DFT results

BiAs<sub>3</sub> (0001) (space group R-3m), t<sub>film</sub> = 7.3 Å by v2-sregTM → E<sub>vac</sub> − E<sub>F</sub> 4.48 eV
full-Heusler MnCu<sub>2</sub>In (110), t<sub>film</sub> = 6.5 Å by PBEsol+DMFT → largest persistent d-electron local moment in the paramagnet 3.825 Bohr magnetons, largest instantaneous d-shell magnetic moment 3.903 Bohr magnetons
Au5Ag7 (space group Pmm2), neutral Ag vacancy (site 2 of 5), 36-atom cell, Ag-rich by r2SCAN → formation energy 0.92 eV
HfCrAl<sub>4</sub> (001) (space group Pmma), t<sub>film</sub> = 6.6 Å by PBEsol → E<sub>vac</sub> − E<sub>F</sub> 4.40 eV
In<sub>8</sub>Sn<sub>3</sub> (space group C2/m) by MACE-MPA-0 (machine-learned potential) (remark: doubtful: it relaxed to a cell whose proportions differ from the given one's by over 8%) → formation energy from the elements 0.01 eV atom⁻¹
MgCd<sub>2</sub>Cl<sub>6</sub>, neutral Cl vacancy (VCl) (next to 1 Cd and 2 Mg) in a sheet, calculated in a cell of 27 atoms by HSE06 (remark: doubtful) → E<sub>vac</sub> − E<sub>CBM</sub> 4.10 eV
Au<sub>3</sub>Ag<sub>8</sub>, slab cut parallel to the (100) plane, t<sub>film</sub> ≈ 9 Å, surface ∥ parent {510}_cubic by LDA → E<sub>vac</sub> − E<sub>F</sub> 4.50 eV
CsNiBr<sub>3</sub> (11-20) (space group P6<sub>3</sub>/mmc), t<sub>film</sub> = 11.1 Å by PBEsol+DMFT → largest persistent d-electron local moment in the paramagnet 1.887 Bohr magnetons, largest instantaneous d-shell magnetic moment 1.919 Bohr magnetons
Y<sub>6</sub>Cu<sub>2</sub>ZnAg<sub>3</sub> (space group I4mm) by PET-OMAD-S (machine-learned potential) → B<sub>0</sub> 69 GPa
K<sub>2</sub>PbSeTe (space group P2<sub>1</sub>/m) by PET-MAD-S 1.6 (machine-learned potential) → average volume per atom 41.3 Å3/atom
Y<sub>5</sub>Ir<sub>3</sub> (space group P6<sub>3</sub>/mcm), Ta at the Y position (TaY) (14-fold site), sublattice concentration 1/20 by r2SCAN → D(E) averaged from about 0.4 eV below to about 0.4 eV above E<sub>F</sub> 0.707 states/eV per atom
MgTe (space group R3m), Cl at the Te position (ClTe) (site 3 of 3), sublattice concentration 1/12 by RS-DDH (remark: doubtful) → net spin magnetic moment per cell 0.500 Bohr magnetons, largest atomic spin magnetic moment 0.017 Bohr magnetons
TlSnGaF<sub>6</sub> (space group P3), Pb at the Sn position (PbSn), sublattice concentration 1/6 by PBEsol → ΔE<sub>sub</sub> -0.30 eV
CaTi2Ga4 (space group I4/mmm), (100) surface, 10.2 Å film by HSE06 → D(E) averaged from about 0.2 eV below to about 0.2 eV above E<sub>F</sub> 0.498 states/eV per atom
Y8Bi3SbTe4 (space group R-3m), neutral Te vacancy (site 1 of 2), 32-atom cell by PBEsol → D(E) averaged from about 0.4 eV below to about 0.4 eV above E<sub>F</sub> 0.431 states/eV per atom
SbP5 (space group P21/m), (001) surface, 10.8 Å film by SG4 → ionisation energy 4.71 eV
rhombohedral GeTe, Nb at the Ge position (NbGe), sublattice concentration 1/27 by PBEsol → net spin magnetic moment per cell 3 Bohr magnetons, largest atomic spin magnetic moment 1.719 Bohr magnetons
modified-fluorite RuO<sub>2</sub>, N at the O position (NO), sublattice concentration 1/32 by PBEsol → ΔE<sub>sub</sub> 2.52 eV
Y<sub>3</sub>Sc<sub>2</sub>GaN<sub>6</sub> (space group Cm) by r2SCAN+rVV10 → theoretical largest E<sub>g</sub> near the Fermi energy 1.058 eV, theoretical energy gap between occupied and unoccupied states 1.058 eV
Ca3Ir4Ge4 (space group I-43m), neutral Ge-on-Ir antisite, 33-atom cell, from the pure elements by SG4 (remark: doubtful: it includes the strain energy of another functional's geometry) → formation energy 1.11 eV
CaMgSb<sub>2</sub> (100) (space group Pmmn), t<sub>film</sub> = 4.4 Å by r2SCAN → ionisation energy 4.43 eV
MnFeNi<sub>14</sub> (space group P4/mmm), neutral Ni vacancy (VNi) (site 3 of 5), calculated in a cell of 32 atoms by r2SCAN → average displacement of first-nearest-neighbor atoms away from the defect site -0.020 Å, largest host-atom relaxation distance 0.024 Å
K<sub>2</sub>MoO<sub>3</sub>S (space group C2/m), neutral O vacancy (VO) (2-fold site), 28-atom supercell, referenced to the pure elements by r2SCAN → formation energy 4.99 eV
In<sub>3</sub>Al<sub>3</sub>P<sub>2</sub>As<sub>4</sub> (space group C222), neutral As on the Al site (AsAl) (next to 4 As), 24-atom supercell, referenced to the pure elements by HSE06 (remark: doubtful: it includes the strain energy of another functional's geometry) → formation energy 2.87 eV